First-principles data

- rhombohedral Ag$_{4}$CuCl$_{5}$ (R3m, rhombohedral), +2.4% equibiaxial strain in (0001), other strain components zero: GGA-PBEsol (remark: doubtful: the gap is so narrow that the bands may be inverted) orientationally averaged effective hole mass (harmonic average) 1.125 m_0
- orthorhombic YSc$_{3}$BN$_{5}$ (Imm2, orthorhombic): r²SCAN (remark: doubtful) orientationally averaged effective hole mass (harmonic average) 1.404 m_0
- wurtzite aluminum arsenide: PBEsol+D3 orientationally averaged effective hole mass (harmonic average) 0.300 m_0
- trigonal BaPb$_{2}$Te$_{3}$ (P-3m1, trigonal), -0.5% equibiaxial strain in (0001): DFT-LDA orientationally averaged effective hole mass (harmonic average) 0.290 m_0, median photon energy of the optical transitions 2.724 eV
- rhombohedral SrSnHf$_{2}$O$_{6}$ (R3, rhombohedral): GGA-PBEsol orientationally averaged effective hole mass (harmonic average) 1.321 m_0, G$_{VRH}$ 35.86 GPa, Young's modulus (Voigt–Reuss–Hill average) 93.74 GPa, single-crystal elastic constant C11 195.4 GPa, single-crystal elastic constant C12 101.7 GPa
- triclinic C$_{3}$H$_{3}$N$_{7}$S$_{3}$ (P-1, triclinic): rVV10 (remark: doubtful) orientationally averaged effective hole mass (harmonic average) 5.923 m_0
- monoclinic Mg$_{4}$CdZnS$_{6}$ (P2/m, monoclinic), under an applied pressure of 4 GPa: optB86b-vdW orientationally averaged effective hole mass (harmonic average) 0.738 m_0
- monoclinic C$_{6}$F$_{4}$S$_{4}$ (P2$_{1}$/c, monoclinic): r2SCAN+D3(BJ) orientationally averaged effective hole mass (harmonic average) 1.927 m_0
- monoclinic Pb$_{3}$SeOI$_{2}$ (Cm, monoclinic): GGA-PBEsol (remark: doubtful) orientationally averaged effective hole mass (harmonic average) 0.471 m_0
- triclinic C$_{10}$H$_{6}$Cl$_{2}$N$_{2}$S$_{2}$ (P-1, triclinic), under an applied pressure of 2 GPa: optB88-vdW orientationally averaged effective hole mass (harmonic average) 4.209 m_0
- CdP2 (Pna21), +2% biaxial strain in the (100) plane: optB88-vdW orientationally averaged effective hole mass (harmonic average) 0.551 m_0
- monoclinic MgBeZn$_{4}$S$_{6}$ (Cm, monoclinic): GGA-PBEsol orientationally averaged effective hole mass (harmonic average) 0.541 m_0
- monoclinic tetraphosphorus nonasulfide (P2$_{1}$/c, monoclinic), [100] axis strained uniaxially by +1%: r2SCAN+D4 (remark: doubtful) orientationally averaged effective hole mass (harmonic average) 3.536 m_0
- ScOI (C2/m): revTPSS orientationally averaged effective hole mass (harmonic average) 0.702 m_0
- orthorhombic SrInGaO$_{4}$ (Imma, orthorhombic), keeping the BaInGaO$_{4}$ lattice: GGA-PBEsol (remark: doubtful) orientationally averaged effective hole mass (harmonic average) 3.088 m_0